When GaGe2SbTe5 in P3m1, no. 156 (under biaxial strain of +1.5% in the (0001) plane, other dimensions fixed) is calculated with revPBE, the electronic density of states near the Fermi level (within about 0.2 eV) is 0.256 states/eV per atom.
We ran PBEsol on Mg2ZrSiP4 in I-4 (at 10 GPa) and found that its electronic density of states near the Fermi level (within about 0.2 eV) is 0.467 states/eV per atom.
We ran PBEsol on Ag2La in P6/mmm, no. 191 (at the lattice parameters of LaCu2) and found that its electronic density of states near the Fermi level (within about 0.2 eV) is 0.574 states/eV per atom and its average vF is 5.629 10⁵ m/s.
We ran PBEsol on BaPd2Sb2 in P4/mmm, no. 123 (under biaxial strain of +2% in the (001) plane, other dimensions fixed) and found that its electronic density of states near the Fermi level (within about 0.2 eV) is 0.378 states/eV per atom, its elastic strain energy is 9.010 meV per atom and its avg. in-plane stress (+ = tension) is 2.893 GPa.
When titanium in Fm-3m, no. 225 is calculated with LDA, the electronic density of states near the Fermi level (within about 0.2 eV) is 1.582 states/eV per atom and the average vF is 3.785 10⁵ m/s.
We ran PBE+D3(BJ) on As3BiIn3P in Amm2, no. 38 and found that its electronic density of states near the Fermi level (within about 0.2 eV) is 0.225 states/eV per atom.
We ran rev-vdW-DF2 on C4Ti3V in Pm-3m, no. 221 and found that its electronic density of states near the Fermi level (within about 0.2 eV) is 0.313 states/eV per atom.
We ran PBEsol on C11b Ni2Ta and found that its electronic density of states near the Fermi level (within about 0.2 eV) is 0.441 states/eV per atom and its average vF is 4.173 10⁵ m/s.
We ran PBEsol on Hf2N5Ti2V in Imm2, no. 44 and found that its electronic density of states near the Fermi level (within about 0.2 eV) is 0.509 states/eV per atom and its spin polarization near EF is 6.23 %.
When MoO6Re in P4/mmm, no. 123 (+2% [100] uniaxial strain) is calculated with PBEsol, the electronic density of states near the Fermi level (within about 0.2 eV) is 0.160 states/eV per atom and the uniaxial stress (+ tensile, − compressive) is 11.17 GPa.
When Al4CoCuNi2 in Pmmm, no. 47 is calculated with PBEsol, the electronic density of states near the Fermi level (within about 0.2 eV) is 0.462 states/eV per atom.
When LiMg2Ag in Fm-3m (-0.75% uniaxial strain along [111]) is calculated with r2SCAN, the electronic density of states near the Fermi level (within about 0.2 eV) is 0.317 states/eV per atom, the average vF is 11.03 10⁵ m/s, the elastic strain energy is 0.543 meV per atom and the uniaxial stress (+ tensile, − compressive) is -0.788 GPa.
When Mo3Ni in Pm-3m, no. 221 is calculated with PBE, the electronic density of states near the Fermi level (within about 0.2 eV) is 0.853 states/eV per atom and the average vF is 5.089 10⁵ m/s.
When AuBi2NiSn6 in C2, no. 5 is calculated with PBE, the electronic density of states near the Fermi level (within about 0.2 eV) is 0.466 states/eV per atom.
When CrMoN4W2 in P-3m1, no. 164 (+0.75% [11-20] uniaxial strain) is calculated with PBEsol (remark: doubtful), the electronic density of states near the Fermi level (within about 0.2 eV) is 0.459 states/eV per atom, the elastic strain energy is 0.874 meV per atom and the uniaxial stress (+ tensile, − compressive) is 4.297 GPa.
When NiPtSi2 in Pmn21, no. 31 (ε_biax = -1.6% in the (100) plane) is calculated with revPBE, the electronic density of states near the Fermi level (within about 0.2 eV) is 0.274 states/eV per atom.